Calculated properties

Formula & Case & Functional & Remark & Result \\
\hline
gaseous PhOMe & name: anisole & G0W0@ωB97X-D3(BJ)//ωB97X-D3(BJ) & - & binding energy of occupied level 7 (counted from the highest, with levels of like energy grouped) 14.4 eV; binding energy of occupied level 8 (counted from the highest, with levels of like energy grouped) 15.3 eV; binding energy of occupied level 9 (counted from the highest, with levels of like energy grouped) 16.1 eV; binding energy of occupied level 10 (counted from the highest, with levels of like energy grouped) 16.3 eV; binding energy of occupied level 11 (counted from the highest, with levels of like energy grouped) 17.8 eV; binding energy of occupied level 12 (counted from the highest, with levels of like energy grouped) 19.4 eV \\
gaseous Ru(allyl)Cl(CO)3 & name: (allyl)tricarbonylchlororuthenium & G0W0@ωB97X-D3(BJ)//ωB97X-D3(BJ) & not checked against measurements & binding energy of occupied level 7 (counted from the highest, with levels of like energy grouped) 12.0 eV; binding energy of occupied level 8 (counted from the highest, with levels of like energy grouped) 14.0 eV; binding energy of occupied level 9 (counted from the highest, with levels of like energy grouped) 15.3 eV; binding energy of occupied level 10 (counted from the highest, with levels of like energy grouped) 16.2 eV; binding energy of occupied level 11 (counted from the highest, with levels of like energy grouped) 16.3 eV; binding energy of occupied level 12 (counted from the highest, with levels of like energy grouped) 16.6 eV \\
gaseous In(OH)2 & name: dihydroxoindium & G0W0@ωB97X-D3(BJ)//ωB97X-D3(BJ) & not checked against measurements & binding energy of occupied level 7 (counted from the highest, with levels of like energy grouped) 15.1 eV; binding energy of occupied level 8 (counted from the highest, with levels of like energy grouped) 16.3 eV; binding energy of occupied level 9 (counted from the highest, with levels of like energy grouped) 24.8 eV; binding energy of occupied level 10 (counted from the highest, with levels of like energy grouped) 25.1 eV; binding energy of occupied level 11 (counted from the highest, with levels of like energy grouped) 29.8 eV \\
gaseous LaMeCl2 & name: dichloro(methyl)lanthanum & G0W0@ωB97X-D3(BJ)//ωB97X-D3(BJ) & not checked against measurements & binding energy of occupied level 7 (counted from the highest, with levels of like energy grouped) 21.1 eV; binding energy of occupied level 8 (counted from the highest, with levels of like energy grouped) 22.9 eV; binding energy of occupied level 9 (counted from the highest, with levels of like energy grouped) 23.3 eV; binding energy of occupied level 10 (counted from the highest, with levels of like energy grouped) 26.7 eV; binding energy of occupied level 11 (counted from the highest, with levels of like energy grouped) 27.0 eV \\
gaseous TaCl5(thf) & name: pentachloro(tetrahydrofuran)tantalum & G0W0@ωB97X-D3(BJ)//ωB97X-D3(BJ) & not checked against measurements & binding energy of occupied level 7 (counted from the highest, with levels of like energy grouped) 13.0 eV; binding energy of occupied level 8 (counted from the highest, with levels of like energy grouped) 13.1 eV; binding energy of occupied level 9 (counted from the highest, with levels of like energy grouped) 13.2 eV; binding energy of occupied level 10 (counted from the highest, with levels of like energy grouped) 13.5 eV; binding energy of occupied level 11 (counted from the highest, with levels of like energy grouped) 13.8 eV; binding energy of occupied level 12 (counted from the highest, with levels of like energy grouped) 13.8 eV \\
gaseous ZrOCl & name: chlorooxozirconium & G0W0@ωB97X-D3(BJ)//ωB97X-D3(BJ) & not checked against measurements & binding energy of occupied level 7 (counted from the highest, with levels of like energy grouped) 12.6 eV; binding energy of occupied level 8 (counted from the highest, with levels of like energy grouped) 23.9 eV; binding energy of occupied level 9 (counted from the highest, with levels of like energy grouped) 26.1 eV; binding energy of occupied level 10 (counted from the highest, with levels of like energy grouped) 37.4 eV; binding energy of occupied level 11 (counted from the highest, with levels of like energy grouped) 38.2 eV \\
gaseous ZrCl3Br & name: bromotrichlorozirconium & G0W0@ωB97X-D3(BJ)//ωB97X-D3(BJ) & not checked against measurements & binding energy of occupied level 7 (counted from the highest, with levels of like energy grouped) 24.9 eV; binding energy of occupied level 8 (counted from the highest, with levels of like energy grouped) 39.0 eV \\
gaseous Nb(NH2)3 & name: triamidoniobium & G0W0@ωB97X-D3(BJ)//ωB97X-D3(BJ) & not checked against measurements & binding energy of occupied level 7 (counted from the highest, with levels of like energy grouped) 15.6 eV; binding energy of occupied level 8 (counted from the highest, with levels of like energy grouped) 16.0 eV; binding energy of occupied level 9 (counted from the highest, with levels of like energy grouped) 25.3 eV; binding energy of occupied level 10 (counted from the highest, with levels of like energy grouped) 25.6 eV; binding energy of occupied level 11 (counted from the highest, with levels of like energy grouped) 38.8 eV \\
gaseous Sn(iPr)(NMe2)2 & name: bis(dimethylamido)(isopropyl)tin & G0W0@ωB97X-D3(BJ)//ωB97X-D3(BJ) & not checked against measurements & binding energy of occupied level 7 (counted from the highest, with levels of like energy grouped) 10.0 eV; binding energy of occupied level 8 (counted from the highest, with levels of like energy grouped) 11.0 eV; binding energy of occupied level 9 (counted from the highest, with levels of like energy grouped) 12.1 eV; binding energy of occupied level 10 (counted from the highest, with levels of like energy grouped) 12.1 eV; binding energy of occupied level 11 (counted from the highest, with levels of like energy grouped) 12.8 eV; binding energy of occupied level 12 (counted from the highest, with levels of like energy grouped) 13.0 eV \\
gaseous Si(OH)3 & name: trihydroxosilicon & G0W0@ωB97X-D3(BJ)//ωB97X-D3(BJ) & not checked against measurements & binding energy of occupied level 7 (counted from the highest, with levels of like energy grouped) 14.3 eV; binding energy of occupied level 8 (counted from the highest, with levels of like energy grouped) 15.0 eV; binding energy of occupied level 9 (counted from the highest, with levels of like energy grouped) 18.0 eV; binding energy of occupied level 10 (counted from the highest, with levels of like energy grouped) 19.7 eV; binding energy of occupied level 11 (counted from the highest, with levels of like energy grouped) 31.4 eV; binding energy of occupied level 12 (counted from the highest, with levels of like energy grouped) 32.2 eV \\
gaseous c-C4H8 & name: cyclobutane & G0W0@ωB97X-D3(BJ)//ωB97X-D3(BJ) & - & binding energy of occupied level 7 (counted from the highest, with levels of like energy grouped) 18.6 eV \\
gaseous Al(OH)2 & name: dihydroxoaluminium & G0W0@ωB97X-D3(BJ)//ωB97X-D3(BJ) & not checked against measurements & binding energy of occupied level 7 (counted from the highest, with levels of like energy grouped) 16.6 eV; binding energy of occupied level 8 (counted from the highest, with levels of like energy grouped) 17.9 eV; binding energy of occupied level 9 (counted from the highest, with levels of like energy grouped) 30.6 eV \\
gaseous Hf(OMe)4(OMe2) & name: (dimethyl ether)tetramethoxohafnium & G0W0@ωB97X-D3(BJ)//ωB97X-D3(BJ) & not checked against measurements & binding energy of occupied level 7 (counted from the highest, with levels of like energy grouped) 14.4 eV; binding energy of occupied level 8 (counted from the highest, with levels of like energy grouped) 14.5 eV; binding energy of occupied level 9 (counted from the highest, with levels of like energy grouped) 14.7 eV; binding energy of occupied level 10 (counted from the highest, with levels of like energy grouped) 14.8 eV; binding energy of occupied level 11 (counted from the highest, with levels of like energy grouped) 15.0 eV; binding energy of occupied level 12 (counted from the highest, with levels of like energy grouped) 15.2 eV \\
gaseous MoCp(OH) & name: (cyclopentadienyl)(hydroxo)molybdenum & G0W0@ωB97X-D3(BJ)//ωB97X-D3(BJ) & not checked against measurements & binding energy of occupied level 7 (counted from the highest, with levels of like energy grouped) 13.0 eV; binding energy of occupied level 8 (counted from the highest, with levels of like energy grouped) 13.2 eV; binding energy of occupied level 9 (counted from the highest, with levels of like energy grouped) 14.0 eV; binding energy of occupied level 10 (counted from the highest, with levels of like energy grouped) 16.5 eV; binding energy of occupied level 11 (counted from the highest, with levels of like energy grouped) 17.7 eV; binding energy of occupied level 12 (counted from the highest, with levels of like energy grouped) 18.1 eV \\
gaseous AlMe(OAc) & name: (acetato)(methyl)aluminium & G0W0@ωB97X-D3(BJ)//ωB97X-D3(BJ) & not checked against measurements & binding energy of occupied level 7 (counted from the highest, with levels of like energy grouped) 13.8 eV; binding energy of occupied level 8 (counted from the highest, with levels of like energy grouped) 14.6 eV; binding energy of occupied level 9 (counted from the highest, with levels of like energy grouped) 15.1 eV; binding energy of occupied level 10 (counted from the highest, with levels of like energy grouped) 16.8 eV; binding energy of occupied level 11 (counted from the highest, with levels of like energy grouped) 17.2 eV; binding energy of occupied level 12 (counted from the highest, with levels of like energy grouped) 19.2 eV \\
gaseous GeH2FCl & name: chlorofluorogermane & G0W0@ωB97X-D3(BJ)//ωB97X-D3(BJ) & - & binding energy of occupied level 7 (counted from the highest, with levels of like energy grouped) 15.7 eV; binding energy of occupied level 8 (counted from the highest, with levels of like energy grouped) 19.6 eV \\
gaseous Si(SiH3)F & name: fluoro(silyl)silicon & G0W0@ωB97X-D3(BJ)//ωB97X-D3(BJ) & not checked against measurements & binding energy of occupied level 7 (counted from the highest, with levels of like energy grouped) 37.1 eV \\
gaseous Ru(OAc)2 & name: bis(acetato)ruthenium & G0W0@ωB97X-D3(BJ)//ωB97X-D3(BJ) & not checked against measurements & binding energy of occupied level 7 (counted from the highest, with levels of like energy grouped) 11.3 eV; binding energy of occupied level 8 (counted from the highest, with levels of like energy grouped) 11.5 eV; binding energy of occupied level 9 (counted from the highest, with levels of like energy grouped) 12.1 eV; binding energy of occupied level 10 (counted from the highest, with levels of like energy grouped) 12.5 eV; binding energy of occupied level 11 (counted from the highest, with levels of like energy grouped) 12.8 eV; binding energy of occupied level 12 (counted from the highest, with levels of like energy grouped) 14.2 eV \\
gaseous RuOF2 & name: difluorooxoruthenium & G0W0@ωB97X-D3(BJ)//ωB97X-D3(BJ) & not checked against measurements & binding energy of occupied level 7 (counted from the highest, with levels of like energy grouped) 16.7 eV; binding energy of occupied level 8 (counted from the highest, with levels of like energy grouped) 17.6 eV; binding energy of occupied level 9 (counted from the highest, with levels of like energy grouped) 17.6 eV; binding energy of occupied level 10 (counted from the highest, with levels of like energy grouped) 31.3 eV; binding energy of occupied level 11 (counted from the highest, with levels of like energy grouped) 35.8 eV \\
gaseous MePO3H2 & name: methylphosphonic acid & G0W0@ωB97X-D3(BJ)//ωB97X-D3(BJ) & - & binding energy of occupied level 7 (counted from the highest, with levels of like energy grouped) 15.6 eV; binding energy of occupied level 8 (counted from the highest, with levels of like energy grouped) 16.0 eV; binding energy of occupied level 9 (counted from the highest, with levels of like energy grouped) 16.6 eV; binding energy of occupied level 10 (counted from the highest, with levels of like energy grouped) 18.8 eV \\
gaseous GeCl2(NMe3) & name: dichloro(trimethylamine)germanium & G0W0@ωB97X-D3(BJ)//ωB97X-D3(BJ) & - & binding energy of occupied level 7 (counted from the highest, with levels of like energy grouped) 12.3 eV; binding energy of occupied level 8 (counted from the highest, with levels of like energy grouped) 14.2 eV; binding energy of occupied level 9 (counted from the highest, with levels of like energy grouped) 15.2 eV; binding energy of occupied level 10 (counted from the highest, with levels of like energy grouped) 15.7 eV; binding energy of occupied level 11 (counted from the highest, with levels of like energy grouped) 17.1 eV; binding energy of occupied level 12 (counted from the highest, with levels of like energy grouped) 18.0 eV \\
gaseous Se(NHMe)2 & name: bis(methylamido)selenium & G0W0@ωB97X-D3(BJ)//ωB97X-D3(BJ) & - & binding energy of occupied level 7 (counted from the highest, with levels of like energy grouped) 14.7 eV; binding energy of occupied level 8 (counted from the highest, with levels of like energy grouped) 15.1 eV; binding energy of occupied level 9 (counted from the highest, with levels of like energy grouped) 15.3 eV; binding energy of occupied level 10 (counted from the highest, with levels of like energy grouped) 16.1 eV; binding energy of occupied level 11 (counted from the highest, with levels of like energy grouped) 16.9 eV \\
gaseous YCl3(PMe3) & name: trichloro(trimethylphosphine)yttrium & G0W0@ωB97X-D3(BJ)//ωB97X-D3(BJ) & not checked against measurements & binding energy of occupied level 7 (counted from the highest, with levels of like energy grouped) 14.7 eV; binding energy of occupied level 8 (counted from the highest, with levels of like energy grouped) 15.2 eV; binding energy of occupied level 9 (counted from the highest, with levels of like energy grouped) 15.8 eV; binding energy of occupied level 10 (counted from the highest, with levels of like energy grouped) 16.2 eV; binding energy of occupied level 11 (counted from the highest, with levels of like energy grouped) 18.8 eV; binding energy of occupied level 12 (counted from the highest, with levels of like energy grouped) 23.3 eV \\
gaseous CoBr & name: cobalt monobromide & G0W0@ωB97X-D3(BJ)//ωB97X-D3(BJ) & not checked against measurements & binding energy of occupied level 7 (counted from the highest, with levels of like energy grouped) 11.2 eV; binding energy of occupied level 8 (counted from the highest, with levels of like energy grouped) 11.6 eV; binding energy of occupied level 9 (counted from the highest, with levels of like energy grouped) 11.7 eV; binding energy of occupied level 10 (counted from the highest, with levels of like energy grouped) 22.6 eV \\
gaseous Ge(hmds)2 & name: bis(bis(trimethylsilyl)amido)germanium & G0W0@ωB97X-D3(BJ)//ωB97X-D3(BJ) & - & binding energy of occupied level 7 (counted from the highest, with levels of like energy grouped) 11.4 eV; binding energy of occupied level 8 (counted from the highest, with levels of like energy grouped) 11.8 eV; binding energy of occupied level 9 (counted from the highest, with levels of like energy grouped) 12.2 eV; binding energy of occupied level 10 (counted from the highest, with levels of like energy grouped) 13.3 eV; binding energy of occupied level 11 (counted from the highest, with levels of like energy grouped) 13.6 eV; binding energy of occupied level 12 (counted from the highest, with levels of like energy grouped) 14.0 eV \\
gaseous WHCl4 & name: tetrachlorohydridotungsten & G0W0@ωB97X-D3(BJ)//ωB97X-D3(BJ) & not checked against measurements & binding energy of occupied level 7 (counted from the highest, with levels of like energy grouped) 13.0 eV; binding energy of occupied level 8 (counted from the highest, with levels of like energy grouped) 13.3 eV; binding energy of occupied level 9 (counted from the highest, with levels of like energy grouped) 13.8 eV; binding energy of occupied level 10 (counted from the highest, with levels of like energy grouped) 14.2 eV; binding energy of occupied level 11 (counted from the highest, with levels of like energy grouped) 14.3 eV; binding energy of occupied level 12 (counted from the highest, with levels of like energy grouped) 14.5 eV \\
gaseous WHCl & name: chlorohydridotungsten & G0W0@ωB97X-D3(BJ)//ωB97X-D3(BJ) & not checked against measurements & binding energy of occupied level 7 (counted from the highest, with levels of like energy grouped) 12.4 eV; binding energy of occupied level 8 (counted from the highest, with levels of like energy grouped) 13.1 eV; binding energy of occupied level 9 (counted from the highest, with levels of like energy grouped) 13.4 eV; binding energy of occupied level 10 (counted from the highest, with levels of like energy grouped) 24.4 eV \\
gaseous Ge(NH2)4 & name: tetraaminogermane & G0W0@ωB97X-D3(BJ)//ωB97X-D3(BJ) & - & binding energy of occupied level 7 (counted from the highest, with levels of like energy grouped) 16.6 eV; binding energy of occupied level 8 (counted from the highest, with levels of like energy grouped) 17.9 eV \\
gaseous SiMe2(tBu) & name: (tert-butyl)dimethylsilicon & G0W0@ωB97X-D3(BJ)//ωB97X-D3(BJ) & not checked against measurements & binding energy of occupied level 7 (counted from the highest, with levels of like energy grouped) 13.6 eV; binding energy of occupied level 8 (counted from the highest, with levels of like energy grouped) 13.9 eV; binding energy of occupied level 9 (counted from the highest, with levels of like energy grouped) 14.4 eV; binding energy of occupied level 10 (counted from the highest, with levels of like energy grouped) 14.7 eV; binding energy of occupied level 11 (counted from the highest, with levels of like energy grouped) 15.1 eV; binding energy of occupied level 12 (counted from the highest, with levels of like energy grouped) 16.1 eV \\
gaseous AlCl(SMe) & name: chloro(methanethiolato)aluminium & G0W0@ωB97X-D3(BJ)//ωB97X-D3(BJ) & not checked against measurements & binding energy of occupied level 7 (counted from the highest, with levels of like energy grouped) 14.0 eV; binding energy of occupied level 8 (counted from the highest, with levels of like energy grouped) 14.4 eV; binding energy of occupied level 9 (counted from the highest, with levels of like energy grouped) 15.2 eV; binding energy of occupied level 10 (counted from the highest, with levels of like energy grouped) 15.4 eV; binding energy of occupied level 11 (counted from the highest, with levels of like energy grouped) 20.5 eV; binding energy of occupied level 12 (counted from the highest, with levels of like energy grouped) 24.2 eV \\
gaseous SiHF2Cl & name: chlorodifluorosilane & G0W0@ωB97X-D3(BJ)//ωB97X-D3(BJ) & - & binding energy of occupied level 7 (counted from the highest, with levels of like energy grouped) 17.6 eV; binding energy of occupied level 8 (counted from the highest, with levels of like energy grouped) 18.3 eV \\
gaseous SeO2F2 & name: difluorodioxoselenium & G0W0@ωB97X-D3(BJ)//ωB97X-D3(BJ) & - & binding energy of occupied level 7 (counted from the highest, with levels of like energy grouped) 19.1 eV \\